DFT results

TPSSh run on K2PbSe2O8 (space group R-3m), -2.4% biaxial strain in the (11-20) plane finished: calculated smallest direct gap = 5.250 eV
DFT-PBEsol run on SbAsO₄ (space group I4₁md) finished: lowest optical phonon at the zone centre (negative if imaginary) = -101.8 cm⁻¹
DFT (LDA) run on 4H-germanium finished: lowest optical phonon at the zone centre (negative if imaginary) = 47.60 cm⁻¹
MACE-MPA-0 (machine-learned potential) run on Ba3GaO (space group Pm-3m) finished: volume = 33 Å³/atom
DFT (r2SCAN) run on TiPd₅ (space group Cmmm) finished: volume = 15 Å³/atom
DFT-PBEsol run on Pt₂HfGe₂ (space group I4/mmm) (remark: without LO-TO splitting) finished: highest zone-center phonon = 338 cm-1
HISS run on TaPd (space group Pmma) (remark: without LO-TO splitting) finished: highest zone-center phonon = 199 cm-1
rSCAN run on ZrIn₆ (space group Fm3̄m) (remark: doubtful: it includes the strain energy of another functional's geometry) finished: formation energy = -0.2 eV/atom
DSH run on CaZrTi₂O₇ (space group C2) finished: calculated smallest direct gap = 7.183 eV
DFT-PBEsol run on InAl₄P₅ (space group Imm2), +2.25% shear deformation between [100] and [001] (remark: without LO-TO splitting) finished: highest zone-center phonon = 446 cm-1
optB88-vdW run on Pb₂SeTe (space group Pmm2) (remark: without LO-TO splitting) finished: highest zone-center phonon = 86 cm-1
r²SCAN+D3(BJ) run on ZnPSeS2 (space group P-1) finished: highest zone-centre vibration of the computed cell = 564.1 cm⁻¹, energy of mixing from ZnPS3 and ZnPSe3 in the R-3 structure = 3.599 meV/atom
BEEF-vdW run on Mg₃ZnO₄ (space group Imm2) finished: volume = 12 Å³/atom
WC run on FeRhNi₄ (space group Amm2) finished: magnetic moment = 1.0 μB/atom
DFT-PBEsol run on L12 ZrRh₃, ε_biax = +2.4% in the (111) plane (remark: without LO-TO splitting) finished: highest zone-center phonon = 208 cm-1
HISS run on BaPdGe3 (space group I4mm), -1% uniaxial strain along [110] finished: density of states within about 0.2 eV of the Fermi level = 0.307 states/eV per atom, energy relative to the unstrained cell = 0.784 meV/atom, uniaxial stress, positive in tension = -1.113 GPa
PET-OMAD-S (machine-learned potential) run on NiCu₂ (space group I4/mmm), uniaxially strained by -2.4% along [110] finished: volume = 11 Å³/atom
PET-OMat-S+D3(BJ) (machine-learned potential) run on AlInGa2As3Sb (space group Amm2) finished: bulk modulus = 57 GPa
DFT (LDA) run on IrAlO₄ (space group I4₁md) finished: formation energy = -2.1 eV/atom
r²SCAN+SOC run on PbZn₃STe₃ (space group R3m) finished: formation energy = -0.5 eV/atom
DFT (r2SCAN) run on Sc₂CH₂ (space group P3̄m1), ε_biax = +0.5% in the (0001) plane finished: volume = 11 Å³/atom
MS0 run on Zr₂CN (space group Pmmn) (remark: doubtful: it includes the strain energy of another functional's geometry) finished: formation energy = -1.4 eV/atom
DFT (r2SCAN) run on CsHI2 (space group I4/mcm) (remark: without LO-TO splitting) finished: highest zone-center phonon = 760 cm-1
MVS run on L21 MnFe₂Si, ε_biax = +1.6% in the (110) plane finished: density of states within about 0.2 eV of the Fermi level = 0.938 states/eV per atom, mean Fermi velocity = 3.186 10⁵ m/s, spin polarisation near the Fermi level = -46.65 %, largest spin moment on one atom = 2.768 μB